DFT results

When a lone Rh adatom at a square-microfaceted A step on Ru(0001) is calculated with transition-state theory on PBEsol (remark: the same calculation in r2SCAN+rVV10 missed its lab check on barriers), the adatom jump rate per path on the terrace at 25 °C is 5500 s⁻¹, the adatom jump rate per path on the terrace at 100 °C is 330000 s⁻¹, the adatom jump rate per path on the terrace at 250 °C is 3.4e+07 s⁻¹ and the adatom jump rate per path on the terrace at 400 °C is 4.4e+08 s⁻¹. When a lone Ir adatom at a square-microfaceted A step on Co(0001) is calculated with transition-state theory on RPBE (remark: the same calculation in r2SCAN+rVV10 missed its lab check on barriers; only a scale, as the barrier is under 3 kT), the adatom jump rate per path on the terrace at 250 °C is 1.2e+11 s⁻¹ and the adatom jump rate per path on the terrace at 400 °C is 2.1e+11 s⁻¹. When a single Ag adatom at a close-packed step of Cu(100) is calculated with transition-state theory on RPBE with r2SCAN+rVV10's prefactor (remark: the same calculation in r2SCAN+rVV10 missed its lab check on barriers), the adatom jump rate per path on the terrace at 25 °C is 4.9e+06 s⁻¹, the adatom jump rate per path on the terrace at 100 °C is 6.8e+07 s⁻¹, the adatom jump rate per path on the terrace at 250 °C is 1.4e+09 s⁻¹ and the adatom jump rate per path on the terrace at 400 °C is 7.1e+09 s⁻¹. We ran transition-state theory on RPBE on a single Ni adatom at a B-type step on Ni(111) (remark: the same calculation in r2SCAN+rVV10 missed its lab check on barriers) and found that its adatom jump rate per path on the terrace at 25 °C is 3.9e+10 s⁻¹ and its adatom jump rate per path on the terrace at 100 °C is 8.8e+10 s⁻¹. When Ir/Ir(111), single adatom at an A-type step with alternating Ir and Ti edge atoms is calculated with transition-state theory on PBEsol with r2SCAN+rVV10's prefactor (remark: the same calculation in r2SCAN+rVV10 missed its lab check on barriers; the added element's arrangement is assumed), the adatom jump rate per path on the terrace at 25 °C is 4300 s⁻¹, the adatom jump rate per path on the terrace at 100 °C is 250000 s⁻¹, the adatom jump rate per path on the terrace at 250 °C is 2.5e+07 s⁻¹ and the adatom jump rate per path on the terrace at 400 °C is 3.2e+08 s⁻¹. When an Mo self-adatom at a close-packed step on Mo(110), Ru impurities filling alternate edge positions is calculated with transition-state theory on RPBE with r2SCAN+rVV10's prefactor (remark: the same calculation in r2SCAN+rVV10 missed its lab check on barriers; the added element's arrangement is assumed), the adatom jump rate per path on the terrace at 25 °C is 2.8 s⁻¹, the adatom jump rate per path on the terrace at 100 °C is 690 s⁻¹, the adatom jump rate per path on the terrace at 250 °C is 360000 s⁻¹ and the adatom jump rate per path on the terrace at 400 °C is 1.2e+07 s⁻¹. We ran transition-state theory on r2SCAN+rVV10 with PBEsol's prefactor on a single Rh adatom at a B-type step on Rh(111) with 50% Ge in the edge row, at every other site (remark: this method missed its lab check on barriers; the adatom is metastable, as it's lower once it enters or rearranges the surface; the slab's magnetism may be an artefact; the added element's arrangement is assumed) and found that its adatom jump rate per path on the terrace at 25 °C is 1.2e+09 s⁻¹, its adatom jump rate per path on the terrace at 100 °C is 5.4e+09 s⁻¹, its adatom jump rate per path on the terrace at 250 °C is 3e+10 s⁻¹ and its adatom jump rate per path on the terrace at 400 °C is 7.7e+10 s⁻¹. We ran transition-state theory on PBEsol with r2SCAN+rVV10's prefactor on a single Al adatom at a B-type step on Al(111) with 50% In in the edge row, at every other site (remark: the same calculation in r2SCAN+rVV10 missed its lab check on barriers; the adatom is metastable, as it's lower once it enters or rearranges the surface; the added element's arrangement is assumed; only a scale, as the barrier is under 3 kT) and found that its adatom jump rate per path on the terrace at 25 °C is 1.8e+11 s⁻¹, its adatom jump rate per path on the terrace at 100 °C is 3e+11 s⁻¹, its adatom jump rate per path on the terrace at 250 °C is 5.7e+11 s⁻¹ and its adatom jump rate per path on the terrace at 400 °C is 8.1e+11 s⁻¹. When a single Os adatom at an A step (with a square microfacet) of Os(0001) is calculated with transition-state theory on RPBE with r2SCAN+rVV10's prefactor (remark: the same calculation in r2SCAN+rVV10 missed its lab check on barriers), the adatom jump rate per path on the terrace at 25 °C is 0.0090 s⁻¹, the adatom jump rate per path on the terrace at 100 °C is 7.9 s⁻¹, the adatom jump rate per path on the terrace at 250 °C is 18000 s⁻¹ and the adatom jump rate per path on the terrace at 400 °C is 1.3e+06 s⁻¹. We ran transition-state theory on RPBE with PBEsol's prefactor on a lone W adatom at a square-microfaceted A step on Pt(111) (remark: the same calculation in r2SCAN+rVV10 missed its lab check on barriers; the adatom is metastable, as it's lower once it enters or rearranges the surface) and found that its adatom jump rate per path on the terrace at 25 °C is 4.4e+09 s⁻¹, its adatom jump rate per path on the terrace at 100 °C is 1.7e+10 s⁻¹, its adatom jump rate per path on the terrace at 250 °C is 8.3e+10 s⁻¹ and its adatom jump rate per path on the terrace at 400 °C is 2e+11 s⁻¹.